Within PBEsol, the strontium molybdenum carbide SrMo8C9 (space group Cc) (pair arrangement: intermediate) (remark: doubtful: the cell, or its vacuum, may be too small for this result) is found to have a defect pairing energy (negative when pairing is favourable) of -0.339 eV.
The (0001) facet of Cr-Ru compound CrRu3 (space group P6_3/mmc) (10.6 Å thick film) was studied in r2SCAN+rVV10 (remark: doubtful), where its total magnetic moment per atom equals 0.28 μ_B/atom.
Within rev-vdW-DF2, the (010) facet of Ta-Pd compound TaPd2 (space group Immm) (5.8 Å thick film) is found to have an electronic density of states near the Fermi level (within about 0.2 eV) of 1.082 states/eV per atom.
Within r2SCAN+SOC, the (10-10) facet of yttrium niobium boride YNb2B6 (space group P6/mmm) (14.1 Å thick film) (remark: doubtful: it includes the strain energy of another functional's geometry) is found to have a surface formation energy of 3.68 J/m^2.